At the PBEsol on HSE06 geometries level, interstitial H (charge -1; 9.0 Å into the Si from the interface; nearest its centre are H at 0.0 Å, Si at 1.7 Å and Si at 2.4 Å) in a stack of SiO2/Si(001) stack compressed biaxially by 1.5% (remark: atoms' shifts narrowly missed their lab check; one small model of the interface) shows a Si 2p ΔBE due to the defect (initial state, single atom, r = 1.7 Å from the defect centre) of -0.38 eV, a mean initial-state Si 2p core-electron binding energy shift (ΔCEBE) induced by the defect on 2 atoms lying 2.4 Å from its centre of -0.34 eV, a Si 2p ΔBE due to the defect (initial state, single atom, r = 2.5 Å from the defect centre) of -0.32 eV, a mean initial-state Si 2p core-electron binding energy shift (ΔCEBE) induced by the defect on 2 atoms lying 2.6 Å from its centre of -0.46 eV, a Si 2p ΔBE due to the defect (initial state, single atom, r = 2.7 Å from the defect centre) of -0.43 eV and a mean initial-state Si 2p core-electron binding energy shift (ΔCEBE) induced by the defect on 3 atoms lying 2.8 Å from its centre of -0.27 eV.